DFT results

| Formula | Space group | Case | Theory | Remark | Result |
|---|---|---|---|---|---|
| PbGeTeO6 | P312, trigonal | (11-20) face, thickness t = 5.1 Å | DFT-HSE06 | - | ionization potential 7.73 eV |
| Pb4SeTe3 | C2/m, monoclinic | neutral selenium vacancy, 48-atom supercell, referenced to the pure elements | BEEF-vdW | doubtful: it includes the strain energy of another functional's geometry | E_form 2.25 eV |
| copper(I) tetracyanoborate | P-43m, cubic | mercury substitutional on copper, 1-in-4 replacement | PBEsol+U | - | net μ_spin per cell 1 μB; largest local magnetic moment (spin contribution) 0.267 μB |
| Al6Cu3Sr2 | P31m, trigonal | neutral copper vacancy, 33 atoms per supercell | BEEF-vdW | - | electronic density of states near the Fermi level (within about 0.4 eV) 0.449 states/eV per atom |
| Pd3PtSe8 | C2/m, monoclinic | sheet, number of layers: 2 | DFT (LDA) | - | workfunction 5.27 eV |
| Ca2MgSbBi | Cmc21, orthorhombic | - | N12-SX | - | calculated lowest direct bandgap 0.992 eV; m_h* (harmonic average over directions) 0.179 m_0 |
| BiNiLa | P63/mmc, hexagonal | lead substitutional on bismuth, 1-in-12 replacement | DFT-r2SCAN | doubtful: the average over energy may be far from the value at the Fermi level itself, and can even change the other way | electronic density of states near the Fermi level (within about 0.4 eV) 0.512 states/eV per atom |
| CdK2AsH | P21/m, monoclinic | indium substitutional on cadmium, 1-in-8 replacement | DFT-HSE06 | doubtful: it includes the strain energy of another functional's geometry | substitutional energy 0.98 eV |
| Al6InP4As3 | R3m, rhombohedral | neutral phosphorus vacancy (site 1 of 4), 42 atoms per supercell | DFT-HSE06 | - | calculated largest energy gap near the Fermi level 0.604 eV; calculated energy separation between the highest filled and lowest empty states 0.000 eV |
| Ba6PN2 | C2/m | (010) surface, 8.2 Å film | r²SCAN+D3(BJ) | doubtful: it includes the strain energy of another functional's geometry | surface energy 0.33 J/m² |
| lithium oxide | P42/mnm, tetragonal | (110) face, thickness t = 12.1 Å | TASK | - | ionization potential 2.80 eV |
| TaNbN | P21/m | (010) surface, 9.3 Å film | DFT (LDA) | - | workfunction 3.94 eV |
| InZnLaCa | F-43m, cubic | (110) face, thickness t = 5.3 Å | HISS | - | calculated E_gap 0.00 eV |
| AuZr3Hf3Sb2 | P-62m, hexagonal | - | DFT-PBEsol | - | bulk modulus 132 GPa |
| Pb2SrO2Cl2 | C2/m, monoclinic | sheet, number of layers: 2 | rVV10 | - | electron affinity χ 3.60 eV |
| ScCo6Ge6 | P6/mmm | - | DFT-HSE06 | - | calculated E_gap 0.00 eV |